Calculated properties

Crystal & Symmetry & Method & V/N [Å³ per atom] \\
\hline
In3MgNb6Zn2 & I4mm & GGA-PBEsol & 17.6 \\